| crystal | space group | system | functional | remark | surface formation energy [J/m²] |
|---|---|---|---|---|---|
| Zr4AlAs | P4/mcc | (101) surface, 8.4 Å film | r²SCAN+SOC | doubtful: it includes the strain energy of another functional's geometry | 1.8 |
| chromium diphosphide | C2/m | (100) face, 7.1 Å thick layer | r2SCAN | - | 1.5 |
| HfTlS₂Cl | P2₁/m | (010) face, 12.8 Å thick layer | PBEsol | - | 0.4 |
| Hf2MoRu | P4/mmm | (110) surface, 4.6 Å film | PET-OMat-S (machine-learned potential) | - | 1.9 |
| MgIrCoAl | F-43m | (110) surface, 8.4 Å film | PBEsol | - | 2.1 |
| Hf3TiBi2P2 | P3m1 | (11-20) surface, 9.4 Å film | HSE06 | doubtful: it includes the strain energy of another functional's geometry | 1.5 |
| Ga₂NiCa | Cmcm | (001) face, 13.8 Å thick layer | r²SCAN+rVV10 | - | 1.5 |
| barium cuprate | P3₁21 | (101̄0) face, 11.4 Å thick layer | HSE06 | doubtful: it includes the strain energy of another functional's geometry | 0.5 |
| Cr₃Ca₂O₈ | C2/m | (110) face, 5.1 Å thick layer | PBEsol | - | 0.7 |
| HfBeSi | P6₃/mmc | (112̄0) face, 3.7 Å thick layer | r2SCAN | - | 2.3 |
| Co3PdNi6 | P21/m | (010) surface, 7.0 Å film | EAM (force field) | - | 1.9 |
| Nb5S2 | I4/mmm | (110) surface, 9.5 Å film | r2SCAN | - | 1.6 |
| Cd₂PbSe₃ | C2/c | (010) face, 18.5 Å thick layer | HSE06 | - | 0.3 |
| GaNi₂Hf | Fm3̄m | (110) face, 6.4 Å thick layer | SevenNet-l3i5 (machine-learned potential) | - | 1.3 |
| V2ZnN | P63/mmc | (10-10) surface, 9.9 Å film | r²SCAN+rVV10 | - | 2.9 |
| MnPt2Ni9 | P-3m1 | (0001) surface, 18.6 Å film | PBEsol | - | 2.0 |
| Zn₂LaAs₂ | P3̄m1 | (112̄0) face, 8.5 Å thick layer | vdW-DF2 | doubtful: it includes the strain energy of another functional's geometry | 0.5 |
| BiAu₃Mg₂ | P4/mmm | (110) face, 7.1 Å thick layer | r²SCAN+SOC | doubtful: it includes the strain energy of another functional's geometry | 0.7 |
| SnBaS₃ | Pnma | (010) face, 7.9 Å thick layer | N12 | doubtful: it includes the strain energy of another functional's geometry | 0.3 |
| Zr5Ru4Cu | P4/mmm | (101) surface, 12.6 Å film | PET-OMAD-S (machine-learned potential) | - | 2.4 |
| Ti4VN4 | I4/m | (001) surface, 8.4 Å film | HSE06 | doubtful: it includes the strain energy of another functional's geometry | 1.7 |
| ZnMg₂S₂Se | Cmc2₁ | (110) face, 18.0 Å thick layer | SCAN+rVV10 | doubtful: it includes the strain energy of another functional's geometry | 0.6 |
| AgLaOSe | P4/nmm | (100) face, 6.1 Å thick layer | HISS | doubtful: it includes the strain energy of another functional's geometry | 0.9 |
| Cd₂KCsSb₂ | P3̄m1 | (112̄0) face, 4.8 Å thick layer | HISS | doubtful: it includes the strain energy of another functional's geometry | 0.3 |